Simulation summary

Y7InN7 (space group P4/mmm) was studied in DFT (r2SCAN), where its formation enthalpy equals -1.80 eV per atom.
Li3MgBeAl7Sb4Te8 (space group P1) was studied in r²SCAN+rVV10, where its energy relative to the most stable decomposition products equals 32 meV atom⁻¹.
Co2O3 (space group C2/m) was studied in r²SCAN+U+rVV10, where its sliding barrier ΔE_slide equals 3.89 meV/Å^2.
GdO (space group P3m1) was studied in r²SCAN+rVV10, from the elastic constants, where its longitudinal sound velocity vl (polycrystalline average) equals 4.27 km/s, its shear-wave speed in the polycrystal equals 2.17 km/s and its elastic Debye temperature equals 279 K.
Within DFT (r2SCAN), CuP15 (space group P-1) (non-spin-polarized) is found to have a computed electronic band gap of 1.58 eV.
Cu4NiMn7O16 (space group C2221) was studied in r²SCAN+U, where its density equals 5.47 g/cm³, its energy relative to the most stable decomposition products equals 21 meV atom⁻¹ and its electronic density of states at the Fermi level N(EF) equals 0.12 per eV per atom.
As2Te (space group P-3m1) was studied in r²SCAN+rVV10, where its mean atomic volume equals 24.9 Å³ per atom.
Hf2GaAl (space group P2_1/c) was studied in DFT (r2SCAN), where its formation enthalpy equals -0.49 eV per atom.
Within DFT (r2SCAN), CaNi2Si2 (space group I4/mmm) is found to have a B0 of 114 GPa.
Within DFT (r2SCAN), Y3Al5O12 garnet is found to have a density of 4.55 g/cm³, an energy relative to the most stable decomposition products of -21 meV atom⁻¹ and an atomization energy per atom of 6.80 eV per atom. Experimentally, it has a density of 4.55 g/cm³ (cubic, synthetic).
KTlYInSe4 (space group P2/m) was studied in DFT (r2SCAN), where its formation enthalpy equals -1.31 eV per atom.
Ta28O33 (space group Cmmm) was studied in DFT (r2SCAN), where its crystal elongation from the Wulff construction equals 1.13, its Wulff shape flatness equals 2.38, its Wulff area ratio A_{hkl}/A_total for the dominant form equals 54 %, its surface energy weighted by Wulff facet area fractions equals 1.15 J/m², its E_form (5 nm NP) equals -2.186 eV per atom and its degree of sphericity of the equilibrium crystal habit equals 0.75.
Within DFT (r2SCAN), the (010) surface of MgTiN2 (space group Pmc21) (remark: on (010), next to Mg and N) is found to have a r2SCAN activation energy for H2 dissociation from the gas phase of 0.37 eV, an energy barrier for H2 dissociation from the molecularly adsorbed state (r²SCAN) of 0.47 eV, an energy of the H2 dissociation transition state with the r2SCAN functional of 0.37 eV and an adsorption energy ΔE_ads of H2 dissociated into neighboring fragments, calculated with r2SCAN of -0.11 eV.
Within DFT (r2SCAN), Na2SrO2 (space group P-3m1) is found to have a total magnetic moment per atom of 0.00 Bohr magnetons per atom.
Within DFT (r2SCAN), Li3Zn4NbS8 (space group P-4) is found to have a mean atomic volume of 20.5 Å³ per atom.
Within DFT (r2SCAN), Na26ScNb7O32 (space group P1) is found to have a density of 3.75 g/cm³, an energy relative to the most stable decomposition products of 31 meV atom⁻¹ and an atomization energy per atom of 4.90 eV per atom.
Ca3Sc4O9 (space group Amm2) was studied in DFT (r2SCAN), where its total magnetic moment per atom equals 0.00 Bohr magnetons per atom.
Ag16Cd8PtGe7S32 (space group P1) was studied in r²SCANh, where its mean atomic volume equals 22.9 Å³ per atom.
CuAu7 (space group I4/mmm) was studied in DFT (r2SCAN), where its total magnetic moment per atom equals 0.00 Bohr magnetons per atom.
LuScSb2 (space group I4_1/amd) (slab: large) was studied in DFT (r2SCAN), where its H adsorption energy (r2SCAN) equals 0.85 eV, its E_ads of CO (r2SCAN) equals -0.78 eV and its ΔE(H*) − ΔE(CO*) computed with r2SCAN equals 1.63 eV.
Within DFT (r2SCAN), La3ScNi3Pt (space group Pmm2) is found to have a mean atomic volume of 21.8 Å³ per atom.
CrPt4Ga2 (space group P-1) was studied in DFT (r2SCAN), where its largest site-resolved magnetic moment equals 3.16 μB, its saturation magnetisation μ_0M_s equals 0.00 T, its abs(P(EF)) equals 0.00 % and its lowest energy among non-FM spin configurations, referenced to FM equals -204 meV per magnetic atom.
Within derived from HSE06, and from the study of self-trapping (r²SCAN+rVV10, with the carrier's self-interaction removed), Mg3NF3 (space group Pm-3m) is found to have a computed bandgap minus the depth of the self-trapped hole (STH) level of 2.87 eV.
In15IrV15AsO64 (space group P1) was studied in hybrid DFT (HSE06), where its computed Eg (with SOC) equals 1.51 eV.
Within hybrid DFT (HSE06), ZnAl2GeN4 (space group Pmn21) is found to have a mean atomic volume of 10.9 Å³ per atom.
Substitutional Sb on the Te site in wurtzite MgTe was studied in the study of a defect (r²SCAN, against HSE06's band edges), where its energy of formation of the defect with the Fermi energy at the gap centre, in the growth limit that favours it equals 0.82 eV.
HfTi8Si15O48 (space group P1) was studied in r²SCANh, where its total magnetic moment per atom equals 0.00 Bohr magnetons per atom.
The (051) surface of Sc5Hf2Ta3Os10 (space group Immm) was studied in DFT (r2SCAN), where its γ_surf equals 3.07 J/m².
Within DFT (r2SCAN), HfGeO4 (space group I4_1md) is found to have a total magnetic moment per atom of 0.00 Bohr magnetons per atom.
Within DFT (r2SCAN), Mg3Ni2Ge (space group Fd-3m) is found to have a total magnetic moment per atom of 0.00 Bohr magnetons per atom.
The (110) surface of RhCu2Be3 (space group P4/mmm) was studied in DFT (r2SCAN), where its electron work function equals 5.00 eV.
The (20-21) surface of KGd2H2Se2 (space group P6_3/mmc) was studied in DFT (r2SCAN), where its γ_surf equals 0.61 J/m².